Compound; System; Theory; Remark; QCC C_Q for Zn-67 [MHz]; Electric field gradient asymmetry parameter
amorphous InGaZnO4 quenched at 3 K/ps; "Zn atom (neighbours O at 1.96, 2.01, 2.07, 2.15 and 2.16 Å; nearest metal Ga at 2.71 Å; 2.9 Å from the defect) at interstitial H (charge +1; as a hydroxyl; nearest metals In at 2.6 Å, Zn at 2.6 Å, In at 2.6 Å, Ga at 2.7 Å and Zn at 2.9 Å)"; HSE06 on r²SCAN geometries; "such values missed their lab check; a learned potential made the glass; includes a lasting rearrangement of the glass"; 28.0; 0.28